Computed values

compound  space group  system  method  result
SrAlSiH  P3m1  temperature: 600, doping: 20  a relaxation time of 10 fs in r²SCAN with spin-orbit coupling  n-type PF_max (600 K, τ = 10 fs) 44.3 μW/(cm K²); peak thermoelectric power factor (PF) for holes at 600 K with a constant relaxation time of 10 fs 24.3 μW/(cm K²)
chalcopyrite ZnGeAs2  -  -  DFT-r2SCAN  high-frequency dielectric constant 13.30